{"formula": "magnesium zinc nickel oxide (Mg14ZnNiO16)", "sg": "Pmmm", "xc": "r2SCAN+U", "elastic modulus c11 [GPa]": 312, "elastic modulus c12 [GPa]": 101, "elastic modulus c13 [GPa]": 99.3, "elastic modulus c22 [GPa]": 312, "elastic modulus c23 [GPa]": 101, "elastic modulus c33 [GPa]": 311}
{"formula": "Ba4CaMn2MoO12", "sg": "R3m", "xc": "r2SCAN+U", "slope of E_g versus pressure [meV/GPa]": 3.4, "calculated dE_g/d ln V [eV]": -0.34, "calculated slope of the minimum direct gap vs. ln(V/V_0) [eV]": -0.19, "d ln μ/d ln V of the magnetic moment μ": 0.28, "bulk modulus (K) [GPa]": 101}
{"formula": "intermetallic Ti5Zn4Al", "sg": "P4/mmm", "xc": "DFT-r2SCAN", "incompressibility [GPa]": 117}
{"formula": "FeMoO4F", "sg": "C2/c", "xc": "r2SCAN+U", "average Bader charge of Fe [e]": 2.09, "average Bader charge of Mo [e]": 2.80, "average Bader charge of O [e]": -1.04, "average Bader charge of F [e]": -0.74}